1. rock salt AlN with O on 12.5% of the anion sites and compensating vacancies on 4.17% of the cation sites, stress-free, Al46N42O6 cell: DFT (r2SCAN) (remark: not checked against measurements) lattice constant a 4.030 Å
2. magnesium- and titanium-codoped wurtzite GaN, with 4.17% and 4.17% of cation sites occupied, respectively, zero external stress, random alloy modelled by one Ga44Mg2Ti2N48 SQS: DFT (LDA) (remark: not checked against measurements) lattice constant a 3.164 Å, lattice constant c 5.142 Å